DFT results

| Formula | Space group | System | lab value | Method | Remark | Result |
|---|---|---|---|---|---|---|
| Ba-Zn-Bi compound BaZn2Bi2 | I4/mmm, #139 | - | - | r2SCAN+D4 | - | electronic density of states near the Fermi level (within about 0.4 eV) 0.251 states/eV per atom |
| HfTi2N | Cmmm | - | - | GGA-PBEsol | - | electronic density of states near the Fermi level (within about 0.4 eV) 0.541 states/eV per atom |
| Ba-Mg-Ag compound Ba3MgAg2 | P4/mmm, #123 | - | - | r2SCAN+SOC | - | electronic density of states near the Fermi level (within about 0.2 eV) 1.001 states/eV per atom |
| H6AlO4I | C2/c, #15 | - | - | HSE | - | calculated widest gap in the density of states around E_F 5.454 eV; calculated HOMO-LUMO gap 5.454 eV |
| Ba-Mg-Ga compound BaMg5Ga2 | Immm, #71 | neutral barium vacancy, 32-atom simulation cell | - | vdW-DF-cx | - | electronic density of states near the Fermi level (within about 0.4 eV) 0.431 states/eV per atom |
| Cr-Fe-Al-Ga compound Cr4Fe8Al3Ga | P-43m, #215 | - | - | PBEsol+DMFT | - | largest persistent d-electron local moment in the paramagnet 2.206 μ_B; max. d-shell μ_inst 2.725 μ_B |
| VP4 | C2/m | (001) surface, 9.8 Å film | - | DFT-LDA | doubtful | E_vac − E_F 5.29 eV |
| GaAl4As4Sb | I-4m2 | (100) surface, 8.2 Å film | - | r2SCAN+rVV10 | - | VBM depth below vacuum 5.22 eV |
| Ba-Ag-Al compound BaAgAl2 | C2/m, #12 | - | - | PET-OMAD-S (machine-learned potential) | - | mean atomic volume 25.8 Å³/atom |
| LuCu6O8 | Fm-3m | Ag substituting for Cu, 8.33% Ag | - | r²SCAN | - | cell length a 9.235 Å; average distance from the dopant site to its 4 nearest neighbors 2.119 Å; lattice volume change on a per-atom basis 2.029 % |
| BaZnO2 (barium zinc oxide) | P3121, #152 | - | - | MACE-MPA-0 (machine-learned potential) | - | shear modulus (VRH average) 31.17 GPa; VRH-averaged elastic modulus E 82.58 GPa; C11 119.0 GPa; C12 63.41 GPa; C13 57.39 GPa; C33 113.1 GPa |
| CdSnO3 (cadmium metastannate) | R3c, #161 | - | CdSnO3 (perovskite): band gap 3.0 eV | HSE | - | calculated energy band gap 2.50 eV |
| GaAlP2 (gallium aluminum phosphide) | P2/m, #10 | (001) surface plane, thickness t = 19.4 Å | - | PBEsol+D3(BJ)+SOC | - | electron affinity 4.12 eV |
| CdAl4As4Se | R3m | - | - | GGA-PBEsol | without LO-TO splitting | highest-frequency Γ mode without LO–TO splitting 382 cm⁻¹ |
| KAuCdS2 (potassium gold cadmium sulfide) | P2/c, #13 | - | - | HSE | - | mean atomic volume 27.1 Å³/atom |
| Cd3Hg2S2Te3 | R3m | (11-20) surface, 6.6 Å film | - | HSE | - | electron affinity 3.91 eV |
| Co-Pt compound Co2Pt | I41/amd, #141 | (001) surface plane, thickness t = 16.4 Å | - | N12 | doubtful | degree of spin polarisation around E_F -69.27 % |
| WMo3S4Te4 | Pmm2, #25 | neutral molybdenum vacancy (next to 2 S), 24-atom host supercell, chemical potentials taken from the elemental phases | - | r2SCAN+rVV10 | - | formation energy 4.15 eV |
| BeZnS2 (beryllium zinc sulfide) | Pna21, #33 | neutral zinc vacancy, 32-atom host supercell, chemical potentials taken from the elemental phases | - | r²SCAN | - | formation energy 4.73 eV |
| InGa4AsSb4 | Imm2 | (100) surface, 8.7 Å film | - | HISS+SOC | - | calculated energy band gap 1.37 eV |
| Cs-Na-Li-Bi compound CsNaLi4Bi2 | P3m1, #156 | - | - | GGA-PBEsol | - | ΔE_f -0.46 eV per atom |
| V-Pd-Cu compound VPd4Cu3 | Pmma, #51 | chromium atom occupying a vanadium lattice site, site fraction 1/4 | - | GGA-PBEsol | doubtful | electronic density of states near the Fermi level (within about 0.4 eV) 0.747 states/eV per atom; degree of spin polarisation around E_F -2.90 %; net magnetic moment of the simulation cell (spin only) 1.836 μ_B; largest local magnetic moment (spin contribution) 2.970 μ_B |
| fcc platinum | - | - | - | AM05 | - | electronic density of states near the Fermi level (within about 0.4 eV) 1.546 states/eV per atom |
| In-Al compound In8Al | - | film, in (100) orientation,, approx. thickness 10 Å, Pb instead of the outermost In | - | WC | doubtful | electronic density of states near the Fermi level (within about 0.2 eV) 0.500 states/eV per atom |
| VCu5Al2 | Pmmm | neutral Cu-on-V antisite, 32-atom cell | - | HSE12 | doubtful | net magnetic moment of the simulation cell (spin only) 2.239 μ_B |
| Ti2In5 | P4/mbm | Zr substituting for Ti, 12.5% Zr | - | r²SCAN | - | cell length a 10.07 Å; cell parameter along the c axis 3.004 Å; average distance from the dopant site to its 12 nearest neighbors 3.057 Å; lattice volume change on a per-atom basis 1.372 % |
| HfCo2NiSi5 (hafnium cobalt nickel silicide) | P3m1, #156 | - | - | r²SCAN | - | cell length a 3.851 Å; cell parameter along the c axis 9.691 Å |
| In2ZrI6 | R-3 | - | - | r²SCAN | doubtful: it includes the strain energy of another functional's geometry | ΔE_f -1.02 eV per atom |
| V2Sn2S5Se3 | Pm | - | - | PBEsol+DMFT | - | largest persistent d-electron local moment in the paramagnet 1.011 μ_B; max. d-shell μ_inst 1.968 μ_B |
| RuCoCu | P-3m1 | (10-10) surface, 8.9 Å film | - | r²SCAN | doubtful: it includes the strain energy of another functional's geometry | surface formation energy 2.28 J m⁻² |
| Sr-Ag-Zn compound SrAg2Zn | R3m, #160 | (11-20) surface plane, thickness t = 9.1 Å | - | MS-B86bl | - | electronic density of states near the Fermi level (within about 0.2 eV) 0.400 states/eV per atom |
| Sr-Mg compound Sr3Mg2 | P4/mmm, #123 | (101) surface plane, thickness t = 12.3 Å | - | HISS | doubtful | electronic density of states near the Fermi level (within about 0.2 eV) 0.776 states/eV per atom |